Simulation summary

Ga substituting for Si (site 4 of 5) in tetragonal GeSi9 (I-4m2) (5.56% Ga) was studied in PBEsol, where its a-axis length equals 3.852 angstrom, its lattice parameter c equals 27.54 angstrom, its avg. dopant–NN distance (4 neighbors) equals 2.394 angstrom and its volumetric strain based on volume per atom equals 0.627 %.
Within mBJ, Hf substituting for Si (site 1 of 2) in GeSi5N8 (I-4) (1 in 10) is found to have a calculated widest DOS gap near the Fermi level EF of 4.370 eV and a calculated electronic gap between occupied and empty levels of 4.370 eV.
PtNiGe2 (Pmc21) was studied in PBE, where its mean atomic volume equals 15.5 Å^3/atom.
rhombohedral La2ScAlO6 (R-3) was studied in SevenNet-l3i5 (machine-learned potential), where its mean atomic volume equals 12.3 Å^3/atom.
Within r2SCAN+D3(BJ), a 2D slab of trigonal InGaSeTe (P3m1) (1 layer) (remark: doubtful) is found to have an ionization potential (IP) of 5.66 eV.
Within PBEsol, SrCaSn2O6 (I-42m) is found to have a mean atomic volume of 12.9 Å^3/atom.
Within HSE06@PBE, a sheet of Ge4Se3Te (Cmc21) (1 layer) is found to have a calculated bandgap energy of 1.32 eV.
Within PBE+D3, a neutral S monovacancy in tetragonal Ga2S2Te (I41md) (40-atom cell, from the pure elements) (remark: doubtful: it includes the strain energy of another functional's geometry) is found to have a formation energy E_f of 2.52 eV.
the ilmenite potassium metaantimonate(10-11) surface (4.5 Å film) was studied in PBEsol, where its EA equals 3.16 eV.
Within HSE06@PBE, the trigonal Ga2AlAs3(11-20) surface (P3m1) (6.0 Å film) is found to have an ionization potential (IP) of 5.55 eV.
Within PET-MAD-S 1.6 (machine-learned potential), the rock-salt lead telluride(0 0 1) surface (Fm-3m) (6.6 Å film) is found to have a surface energy σ of 0.17 J/m².
Within PBE, the tetragonal TiVFe2(1 1 0) surface (P4/mmm) (8.1 Å film) (remark: doubtful) is found to have a density of electronic states g(E) within roughly 0.2 eV on either side of the Fermi level of 0.697 states/eV per atom.
Experimentally, Ge (Fd-3m) has a shear modulus of 53.82 GPa (cubic, 298 K), a Young's modulus of 132 GPa, a C11 of 129.8 GPa (single crystal, 298 K), a C12 of 48.3 GPa (single crystal, 298 K), a C44 of 67.1 GPa (diamond structure) and a Poisson's ratio of 0.28. Within LDA, Ge (germanium) is found to have an arithmetic mean of the Voigt and Reuss shear moduli of 55.24 GPa, an isotropic Young's modulus in the Voigt–Reuss–Hill (VRH) scheme of 132.3 GPa, a stiffness matrix element C11 of 128.3 GPa, a stiffness matrix element C12 of 45.35 GPa, a stiffness matrix element C44 of 66.95 GPa and a Poisson's ratio (Voigt–Reuss–Hill average) of 0.198.
Within r²SCAN, the (11-20) facet of rhombohedral CuCrSe2 (copper chromium diselenide) (R3m) (3.6 Å film) is found to have a density of electronic states g(E) within roughly 0.2 eV on either side of the Fermi level of 0.398 states/eV per atom, a spin polarization around the Fermi energy of 100 % and a maximum local spin moment of 3.246 Bohr magnetons.
orthorhombic In6P5As (C222) was studied in r²SCAN, where its a-axis length equals 5.939 angstrom, its lattice constant b equals 17.82 angstrom and its lattice parameter c equals 5.939 angstrom.
In experiments on CaSn (Cmcm), the formation enthalpy is -0.824 eV/atom (298 K). orthorhombic CaSn (Cmcm) was studied in LDA, where its enthalpy of formation equals -0.74 eV/atom.
A neutral Si-on-Ge antisite (site 3 of 5) in monoclinic SnSi4Ge5 (Cm) (30-atom cell, from the pure elements) was studied in PET-OMat-S (machine-learned potential), where its formation energy E_f equals 0.01 eV.
the monoclinic GeSi2(1 0 0) surface (C2/m) (11.8 Å film, hydrogen-capped) was studied in optB86b-vdW (remark: doubtful: it includes the strain energy of another functional's geometry), where its surface formation energy with respect to the bulk and H2 molecules equals 0.425 J/m².
monoclinic Hf4Zr2C5N (Cm) was studied in vdW-DF-C09, where its density of electronic states g(E) within roughly 0.4 eV on either side of the Fermi level equals 0.163 states/eV per atom.
the hexagonal KHgSb(11-20) surface (P63/mmc) (7.2 Å film) was studied in PBE, where its surface energy σ equals 0.27 J/m².
Within PET-OMat-S (machine-learned potential), the trirutile magnesium tantalate(0 0 1) surface (18.4 Å film) is found to have a surface energy σ of 1.92 J/m².
A neutral Nb-on-Al antisite in NbAlN2 (P-3m1) (under +2.4% of biaxial strain in the (0001) plane (on the ordered crystal's own axes), 36-atom cell) was studied in r2SCAN+D3(BJ)-ATM+SOC, where its density of electronic states g(E) within roughly 0.4 eV on either side of the Fermi level equals 0.313 states/eV per atom.
Within SevenNet-0 (machine-learned potential), the (0 1 0) facet of orthorhombic Si2N2O (disilicon dinitride oxide) (Cmc21) (11.0 Å film) is found to have a surface energy σ of 2.12 J/m².
Within r²SCAN, the tetragonal SrSnP(1 0 0) surface (P4/nmm) (6.5 Å film) is found to have an E_vac − EF of 3.34 eV.
A 2D slab of monoclinic Sn2S3Se (Cm) (1 layer) was studied in r²SCAN (remark: doubtful), where its EA equals 5.16 eV.
the alpha-manganese telluride(10-10) surface (P63/mmc) (11.0 Å film) was studied in PBE (remark: not the ground state), where its density of electronic states g(E) within roughly 0.2 eV on either side of the Fermi level equals 0.625 states/eV per atom, its spin polarization around the Fermi energy equals 10.94 % and its maximum local spin moment equals 3.877 Bohr magnetons.
orthorhombic B3NP2 (Imm2) was studied in MACE-MPA-0 (machine-learned potential), where its enthalpy of formation equals -0.33 eV/atom.
A 2D slab of monoclinic BiAsN2F2 (C2/c) (1 layer) was studied in HSE06@PBE, where its calculated bandgap energy equals 3.32 eV.
A (001) slab of VO2 (vanadium dioxide) (about 7 Å thick, with Nb for the outermost V) was studied in PBE, where its density of electronic states g(E) within roughly 0.2 eV on either side of the Fermi level equals 0.496 states/eV per atom, its spin polarization around the Fermi energy equals 96.92 % and its maximum local spin moment equals 0.919 Bohr magnetons.
In4Al3GaP8 (P3m1) was studied in PBEsol, where its conduction-band effective mass equals 0.18 mₑ.
Within PBE, the rhombohedral TlIn(10-10) surface (R-3m) (4.0 Å film) (remark: doubtful) is found to have a density of electronic states g(E) within roughly 0.2 eV on either side of the Fermi level of 0.610 states/eV per atom.
A neutral Sn-on-Se antisite in trigonal TiSnS3Se (P3m1) (24-atom cell) was studied in PBE+D3(BJ) (remark: doubtful), where its total magnetic moment per cell equals 0.273 Bohr magnetons and its maximum local spin moment equals 0.065 Bohr magnetons.